{"compound": "V4OF11", "space_group": "P1, triclinic", "method": "r²SCAN+U", "electron effective mass at 16° from [110] [m_0]": 6.3, "electron effective mass at 20° from [1−10] [m_0]": 16}
{"compound": "Rb2KUBr8", "space_group": "P2/m", "method": "r²SCAN+U", "effective electron mass along a* [m_0]": 18, "electron effective mass along c [m_0]": 48}
{"compound": "goethite (ferric oxyhydroxide)", "method": "r²SCAN+U", "m_e* along b [m_0]": 1.5, "electron effective mass along c [m_0]": 13}
{"compound": "C12H10N2O3", "space_group": "P-1", "method": "r²SCAN+rVV10", "m_e* at 3° from b [m_0]": 2.8, "electron effective mass at 17° from [10−1] [m_0]": 17, "m_e* (21° from a*) [m_0]": 30}
{"compound": "Cs3AgSi4", "space_group": "Pmmn, orthorhombic", "method": "r2SCAN", "electron effective mass along c [m_0]": 0.45, "m_e* along b [m_0]": 0.83, "effective mass of electrons along the crystallographic a axis [m_0]": 0.84}
{"compound": "K3LaP2S8", "space_group": "P2_1/c, monoclinic", "method": "r²SCAN+rVV10", "electron effective mass at 12° from [10−1] [m_0]": 0.68, "electron effective mass at 10° from [101] [m_0]": 1.6}
{"compound": "Li2ErTmS4", "space_group": "P2/m", "method": "r2SCAN", "m_e* (5° from a*) [m_0]": 0.57, "electron mass transverse to that direction [m_0]": 0.44}
{"compound": "RbK2Cu3P2", "space_group": "R-3m, rhombohedral", "method": "r2SCAN", "conduction-band effective mass parallel to the ab plane [m_0]": 0.38, "electron effective mass along c [m_0]": 0.62}
{"compound": "UOI", "space_group": "C2/m, monoclinic", "method": "r²SCAN+rVV10", "m_e* along b [m_0]": 2.4, "m_e* at 3° from the ab-plane normal [m_0]": 39}
{"compound": "CaNi3(P2O7)2", "space_group": "P21/c", "method": "r²SCAN+U", "m_e* along [101] [m_0]": 39}
{"compound": "C3H5KO4", "space_group": "P21/c", "method": "r²SCAN+rVV10", "m_e* along b [m_0]": 3.8, "electron mass 25° off the a-axis [m_0]": 4.0, "electron effective mass at 15° from [101] [m_0]": 10}
{"compound": "K2HfBr2Cl4", "space_group": "C2/m, monoclinic", "method": "r²SCAN+rVV10", "m_e* (3° from a*) [m_0]": 1.7, "effective electron mass at 3° to the c direction [m_0]": 3.5, "m_e* along b [m_0]": 3.7}